1. ZnAu4Sc5 (P4/mmm): DFT (r2SCAN) unscreened Drude plasma energy 4.84 eV, lowest of the three principal unscreened plasma energies 3.93 eV, lowest plasmon energy 12.25 eV, LSPR quality factor −ε′/ε″ (λ = 633 nm) 0.33, solar-weighted absorptance of an optically thick sample 43 %, daylight transmittance of a 10 nm film 52 %
2. Cu2SrGeSi (I4mm): DFT (r2SCAN) unscreened Drude plasma energy 5.85 eV, lowest of the three principal unscreened plasma energies 5.39 eV, lowest plasmon energy 14.25 eV, solar-weighted absorptance of an optically thick sample 44 %, daylight transmittance of a 10 nm film 41 %, width of the hyperbolic frequency range 0.00 eV
3. BaLaAg2 (P21/m): DFT (r2SCAN) unscreened Drude plasma energy 2.55 eV, lowest of the three principal unscreened plasma energies 2.36 eV, lowest plasmon energy 9.56 eV, LSPR quality factor −ε′/ε″ (λ = 633 nm) 0.44, solar-weighted absorptance of an optically thick sample 42 %, daylight transmittance of a 10 nm film 39 %
4. Pt5Mg6 (Cmmm): DFT (r2SCAN) unscreened Drude plasma energy 5.37 eV, lowest of the three principal unscreened plasma energies 3.86 eV, lowest plasmon energy 15.38 eV, LSPR quality factor −ε′/ε″ (λ = 633 nm) 0.76, solar-weighted absorptance of an optically thick sample 29 %, daylight transmittance of a 10 nm film 32 %
5. Ga2VNb (P4/mmm): DFT (r2SCAN) unscreened Drude plasma energy 4.40 eV, lowest of the three principal unscreened plasma energies 3.55 eV, lowest plasmon energy 15.84 eV, LSPR quality factor −ε′/ε″ (λ = 633 nm) 0.35, solar-weighted absorptance of an optically thick sample 40 %, daylight transmittance of a 10 nm film 29 %
6. ScTiGe (I4/mmm): DFT (r2SCAN) unscreened Drude plasma energy 2.84 eV, lowest of the three principal unscreened plasma energies 2.39 eV, lowest plasmon energy 16.17 eV, solar-weighted absorptance of an optically thick sample 51 %, daylight transmittance of a 10 nm film 24 %, width of the hyperbolic frequency range 0.00 eV
7. ZnCu11 (P2/m): DFT (r2SCAN) unscreened Drude plasma energy 8.79 eV, lowest of the three principal unscreened plasma energies 8.64 eV, lowest plasmon energy 10.41 eV, LSPR quality factor −ε′/ε″ (λ = 633 nm) 1.7, solar-weighted absorptance of an optically thick sample 18 %, daylight transmittance of a 10 nm film 42 %
8. Rh3Ni2W (Cmmm): DFT (r2SCAN) unscreened Drude plasma energy 4.68 eV, lowest of the three principal unscreened plasma energies 4.16 eV, LSPR quality factor −ε′/ε″ (λ = 633 nm) 0.15, solar-weighted absorptance of an optically thick sample 32 %, daylight transmittance of a 10 nm film 10 %, width of the hyperbolic frequency range 0.00 eV
9. Mg4Pd2Ag3 (P-3m1): DFT (r2SCAN) unscreened Drude plasma energy 7.71 eV, lowest of the three principal unscreened plasma energies 7.62 eV, LSPR quality factor −ε′/ε″ (λ = 633 nm) 4.8, solar-weighted absorptance of an optically thick sample 17 %, daylight transmittance of a 10 nm film 60 %, width of the hyperbolic frequency range 0.00 eV
10. Ni3RuGa4 (P4/mmm): DFT (r2SCAN) unscreened Drude plasma energy 5.38 eV, lowest of the three principal unscreened plasma energies 3.59 eV, lowest plasmon energy 18.90 eV, LSPR quality factor −ε′/ε″ (λ = 633 nm) 0.14, solar-weighted absorptance of an optically thick sample 42 %, daylight transmittance of a 10 nm film 33 %
11. MnZrAs2 (P4/nmm): DFT (r2SCAN) unscreened Drude plasma energy 4.27 eV, lowest of the three principal unscreened plasma energies 2.14 eV, lowest plasmon energy 18.73 eV, LSPR quality factor −ε′/ε″ (λ = 633 nm) 0.11, solar-weighted absorptance of an optically thick sample 42 %, daylight transmittance of a 10 nm film 26 %
12. Pd3IrY4 (Pmm2): DFT (r2SCAN) unscreened Drude plasma energy 4.19 eV, lowest of the three principal unscreened plasma energies 3.02 eV, lowest plasmon energy 11.36 eV, LSPR quality factor −ε′/ε″ (λ = 633 nm) 0.04, solar-weighted absorptance of an optically thick sample 44 %, daylight transmittance of a 10 nm film 28 %